DFT results

We ran vdW-DF on monoclinic Ge₂Sc₂Te₅ (space group Cm) and found that its m_h* (harmonic average over directions) is 0.337 m_0.
We ran PBEsol on monoclinic MgZnSi₂O₆ (space group C2/c) (sheared by +1.5% between the [100] and [010] axes) (remark: doubtful) and found that its m_h* (harmonic average over directions) is 4.766 m_0.
We ran RPBE on trigonal Cu₂InAlO₄ (space group P-3m1) (remark: doubtful) and found that its m_h* (harmonic average over directions) is 3.175 m_0.
When 2H-silicon carbide is calculated with BLYP, the m_h* (harmonic average over directions) is 0.658 m_0. In experiments on SiC (phase not stated), the hole mass is 1 m_e (mean value).
We ran PBE on rhombohedral TlCu₃O₂ (space group R-3m) and found that its m_h* (harmonic average over directions) is 0.401 m_0.
We ran r2SCAN on trigonal B₂AlAsSb₂ (space group P3m1) and found that its m_h* (harmonic average over directions) is 0.230 m_0.
We ran PBEsol on monoclinic Sc₃In₃AlN₇ (space group Cm) (+1% (001) biaxial strain) and found that its m_h* (harmonic average over directions) is 0.743 m_0, its strain energy per atom is 2.803 meV/atom and its average in-plane stress (tensile positive) is 4.168 GPa.
When rhombohedral InGaAl₂O₆ (space group R3) is calculated with PBEsol (remark: doubtful), the m_h* (harmonic average over directions) is 1.596 m_0.
When orthorhombic AgLiTa₂O₆ (space group Cmmm) is calculated with PBEsol, the m_h* (harmonic average over directions) is 0.834 m_0.
We ran PBE+D3(BJ) on tetragonal Si₂CO₂ (space group I-4m2) (remark: doubtful) and found that its m_h* (harmonic average over directions) is 1.006 m_0, its G_VRH is 58.83 GPa, its Young's modulus (Voigt–Reuss–Hill average) is 139.5 GPa, its C44 is 23.65 GPa and its polycrystalline Poisson's ratio ν (Hill average) is 0.186.
When hexagonal titanium dioxide (TiO₂) (space group P6₂22) is calculated with WC (remark: doubtful), the m_h* (harmonic average over directions) is 1.704 m_0. In experiments on TiO2 (anatase, I41/amd), the hole mass is 0.8 m_e (298 K).
We ran PBE+D3(BJ) on InGa3Te4 (space group P3m1) (-0.8% biaxial strain in the (0001) plane) (remark: doubtful: the gap is so narrow that the bands may be inverted) and found that its m_h* (harmonic average over directions) is 0.129 m_0.